First-principles data

- TiCo2Ni (space group P4/mmm), (101) surface: DFT-r2SCAN surface formation energy 2.8 J/m2
- CuZnBeGaS4 (space group P2221), (100) surface: r²SCAN+rVV10 surface formation energy 0.9 J/m2
- RaNbO3 (10-10) surface (space group P6_3/mmc): r²SCAN+rVV10 surface formation energy 1.2 J/m2
- Hf2OsCd (0 0 1) surface (space group P4/nmm): DFT-r2SCAN surface formation energy 0.8 J/m2
- VMo2Si6 (space group Immm), (103) surface: DFT-r2SCAN surface formation energy 2.5 J/m2
- TiNbCoNiSi2 (space group Pmc21), (102) surface, no spin: DFT-r2SCAN surface formation energy 2.5 J/m2
- Li4Sr4Sb3As (1 0 -1) surface (space group Pm): r²SCAN+rVV10 surface formation energy 0.8 J/m2
- HfTl (0 0 1) surface (space group Cmcm): DFT-PBEsol surface formation energy 1.0 J/m2
- Rb2Sn2O3 (0001) surface (space group R-3m): DFT-r2SCAN surface formation energy 0.2 J/m2
- Ti2Os4SnSi (2 0 1) surface (space group P4/mmm): DFT-r2SCAN surface formation energy 2.8 J/m2
- HfRh (1 1 1) surface (space group Cmcm): DFT-r2SCAN surface formation energy 1.9 J/m2
- TlAgZn2Se4 (1 0 3) surface (space group I-42m): DFT-r2SCAN surface formation energy 0.4 J/m2
- ordered Ge0.25Si0.75C (20-21) surface (space group P6_3mc): r²SCAN+rVV10 (remark: may be polar) surface formation energy 3.5 J/m2
- FeSi (0 1 0) surface (space group Pnma): DFT-r2SCAN surface formation energy 2.1 J/m2
- Ge2Nb3Te5 (space group Pm-3m), (111) surface: DFT-r2SCAN surface formation energy 0.5 J/m2
- Cs3Bi5O9 (10-12) surface (space group P31m): r²SCAN+rVV10 (remark: perhaps lowered by a distortion) surface formation energy 0.3 J/m2
- Ruddlesden-Popper Sr2HfO4 (1 0 1) surface (space group I4/mmm): DFT-r2SCAN surface formation energy 1.1 J/m2
- Au2CuAl (1 1 0) surface (space group Pmm2): DFT-PBEsol surface formation energy 1.2 J/m2
- Pd2Al5 (space group I4/mmm), (110) surface: DFT-PBEsol surface formation energy 1.3 J/m2
- Fe2P-type Mn2P (20-21) surface: DFT-r2SCAN surface formation energy 1.5 J/m2
- MnFe3Ga (0 1 1) surface (space group P2_1/m): DFT-r2SCAN surface formation energy 2.0 J/m2
- Cr2VBO6 (1 0 -1) surface (space group P2_1/c): DFT-r2SCAN surface formation energy 1.7 J/m2
- BaTiN2 (0 0 1) surface (space group P4/nmm): DFT-r2SCAN surface formation energy 0.4 J/m2
- AgCuGaBS4 (space group P2221), (101) surface: r²SCAN+rVV10 surface formation energy 0.5 J/m2
- Zr3Re5Os (10-11) surface (space group R-3): DFT-r2SCAN surface formation energy 3.1 J/m2
- Co2NbGa (1 1 1) surface (space group Fm-3m): DFT-r2SCAN surface formation energy 2.7 J/m2
- Ba2Al2S5 (space group C2/c), (010) surface: DFT-r2SCAN surface formation energy 0.4 J/m2
- ScPd7 (1 1 0) surface (space group Fm-3m): DFT-r2SCAN surface formation energy 1.8 J/m2
- LiAgCdAl2S5 (0 2 1) surface (space group C222): r²SCAN+rVV10 (remark: may be polar) surface formation energy 0.8 J/m2
- Mg6V11TcO36 (space group Cm), (201) surface: DFT-r2SCAN surface formation energy 0.7 J/m2
- Sc3Ni2Si3 (0 0 1) surface (space group Cmcm), treated as non-magnetic: DFT-r2SCAN surface formation energy 1.6 J/m2
- CsDyTe4 (space group P4/nbm), (001) surface: r²SCAN+rVV10 surface formation energy 0.3 J/m2